formula  symmetry  theory  result
TiTa<sub>2</sub>Ge<sub>2</sub>  P4/mbm, #127  r2SCAN meta-GGA  volume 16.2 Å³/atom
Zr<sub>2</sub>Ru<sub>5</sub>InSi<sub>2</sub>  P4/mbm, #127  r2SCAN meta-GGA  bulk modulus 209 GPa
HgScPuO<sub>6</sub>  P-31c, #163  HSE06 hybrid DFT  calculated least direct gap 2.74 eV
Y<sub>2</sub>Pd<sub>3</sub>P  Fmmm, #69  r2SCAN meta-GGA  nearest neighbours (Pd–P) 2.34 Å; nearest neighbours (Y–Pd) 3.01 Å
SrPt<sub>3</sub>Ge  P4/nmm, #129  r2SCAN meta-GGA  field gradient Vzz (Sr) 2.40 ×10²¹ V/m²; field gradient's asymmetry (Sr) 0.00; quadrupole coupling size (Sr) 17.7 MHz; highest NQR line (Sr) 2.95 MHz; field gradient Vzz (Ge) -7.63 ×10²¹ V/m²; field gradient's asymmetry (Ge) 0.00
Cu<sub>2</sub>Sn<sub>3</sub>  P6<sub>3</sub>/mmc, #194  r2SCAN meta-GGA  absorption of a small sphere in water (400 to 700 nm) 10 μm²/μm³; absorption of a small sphere in water (700 to 1350 nm) 2.1 μm²/μm³
SnSb<sub>6</sub>Te<sub>10</sub>  R-3m, #166  r²SCAN+rVV10  calculated least direct gap 0.28 eV; calculated band gap with spin-orbit coupling 0.08 eV
C<sub>3</sub>H<sub>9</sub>NO<sub>3</sub>S  P2<sub>1</sub>2<sub>1</sub>2<sub>1</sub>, #19  r²SCAN+rVV10  electrons per atom (filled shells, N 2p) 3.7; band centre from the valence band top (filled shells, N 2p) -7.00 eV; electrons per atom (filled shells, S 3p) 1.5; band centre from the valence band top (filled shells, S 3p) -5.87 eV
Na<sub>3</sub>Pu<sub>2</sub>TaN<sub>6</sub>  C2/m, #12  r2SCAN meta-GGA  sizes of spin moments (with spin-orbit coupling, Pu) 2.80 μB; sizes of spin moments (with spin-orbit coupling, N) 0.15 μB; net spin moment (with spin-orbit coupling) 5.75 μB per formula unit
BeS  P4<sub>2</sub>/mnm, #136  r2SCAN meta-GGA  nearest neighbours (Be–S) 2.09 Å
CaZn<sub>17</sub>Al  R3m, #160  r2SCAN meta-GGA  field gradient Vzz (Ca) 0.66 ×10²¹ V/m²; field gradient's asymmetry (Ca) 0.00; quadrupole coupling size (Ca) 0.656 MHz; highest NQR line (Ca) 0.141 MHz; field gradient Vzz (Al) 0.61 ×10²¹ V/m²; field gradient's asymmetry (Al) 0.00
Zn<sub>4</sub>MnTe<sub>5</sub>  Cm, #8  r²SCAN+rVV10  bulk over shear modulus 2.33; longitudinal sound speed 3.77 km/s; transverse sound speed 1.97 km/s; mean sound speed 2.21 km/s; Debye temperature 215 K; minimum lattice thermal conductivity 0.46 W/(m K)
SrPa<sub>2</sub>Cl<sub>11</sub>  I4/mcm, #140  r²SCAN+rVV10  mean Bader charge (Sr) 1.69 e; mean Bader charge (Pa) 2.60 e; mean Bader charge (Cl) -0.63 e
Ca<sub>2</sub>Ir<sub>3</sub>ZnAl<sub>4</sub>  P-4m2, #115  r2SCAN meta-GGA  mean Bader charge (Ca) 1.42 e; mean Bader charge (Ir) -3.14 e; mean Bader charge (Zn) -0.50 e; mean Bader charge (Al) 1.77 e
LaCu6P2  P4/mmm  r2SCAN meta-GGA  elastic constant (C11) 213 GPa; elastic constant (C12) 31.9 GPa; elastic constant (C13) 100 GPa; elastic constant (C33) 132 GPa; elastic constant (C44) 52.9 GPa; elastic constant (C66) 31.1 GPa
CaScP  I4/mmm, #139  r2SCAN meta-GGA  quadrupole coupling size (Sc) 18.9 MHz; highest NQR line (Sc) 3.92 MHz; field gradient Vzz (P) -0.63 ×10²¹ V/m²; field gradient's asymmetry (P) 0.00
Gd3Al4AmO12  Pm  r2SCAN meta-GGA  net moment 0.05 μB/atom
MgIr  C2/m, #12  r2SCAN meta-GGA  states at Fermi level with spin-orbit coupling 0.30 per eV per atom; cohesive energy with spin-orbit coupling 4.43 eV/atom
Pu<sub>2</sub>(CN<sub>2</sub>)<sub>3</sub>  C2/m, #12  r²SCAN shifted to the HSE06 gap  calculated onset above band gap 0.24 eV; onset of direct absorption at 10 per μm 3.44 eV; direct absorption at 589 nm 0.00 per μm; efficiency of an ideal solar cell 0.5 μm thick by direct absorption 6.8 %
HoHO  F-43m, #216  r2SCAN meta-GGA  bulk modulus 142 GPa
TiCoPdAl  F-43m, #216  r2SCAN meta-GGA  wavelength (dip in reflectance) 510 nm; reflectance (dip in reflectance) 46 %
C11H20N2O4  P-1  r²SCAN+rVV10  electrons per atom (filled shells, N 2p) 3.3; band centre from the valence band top (filled shells, N 2p) -4.00 eV
BaRuCl<sub>6</sub>  C2/c, #15  r²SCAN+rVV10  Neel temperature 29 K; mean field temperature 41 K; Curie Weiss temperature -36 K; magnon bandwidth 12 meV; fastest magnon speed 7.2 km/s; slowest magnon speed 4.0 km/s
Li<sub>3</sub>Ce<sub>2</sub>AgSe<sub>6</sub>  C2/m, #12  r2SCAN meta-GGA  hole mass (at 5° from [101]) 0.90 m_e; hole mass (along b) 1.8 m_e; hole mass (at 4° from [10−1]) 5.3 m_e
K<sub>2</sub>NiRh<sub>3</sub>F<sub>12</sub>  R-3m, #166  HSE06 hybrid DFT  sizes of the largest moments within atomic spheres (Ni) 1.75 μB; sizes of the largest moments within atomic spheres (Rh) 0.25 μB
Ni3IrPt4  I4/mmm  r2SCAN meta-GGA  sizes of spin moments (with spin-orbit coupling, Ni) 0.91 μB; sizes of spin moments (with spin-orbit coupling, Ir) 0.18 μB; sizes of spin moments (with spin-orbit coupling, Pt) 0.24 μB; net spin moment (with spin-orbit coupling) 3.66 μB per formula unit
Sr<sub>2</sub>InIrO<sub>6</sub> double perovskite  -  r2SCAN meta-GGA  nearest neighbours (Ir–O) 1.93 Å; nearest neighbours (In–O) 2.13 Å; nearest neighbours (Sr–O) 2.48 Å
Y6Mg5Sb  Cmmm  r2SCAN meta-GGA  bulk modulus 49 GPa
La<sub>6</sub>SiP<sub>2</sub>Te<sub>3</sub>  C2/m, #12  r²SCAN+rVV10  bulk modulus 66 GPa
Ac<sub>3</sub>CoO<sub>6</sub>  Cmc2<sub>1</sub>, #36  r²SCAN+U  calculated band gap 1.93 eV
CoMnCrO<sub>4</sub>  P4<sub>1</sub>22, #91  r²SCAN+U  mean Bader charge (Co) 1.37 e; mean Bader charge (Mn) 1.82 e; mean Bader charge (Cr) 1.85 e; mean Bader charge (O) -1.26 e
Co<sub>2</sub>AuS<sub>4</sub>  Fd-3m, #227  r2SCAN meta-GGA  bulk modulus 123 GPa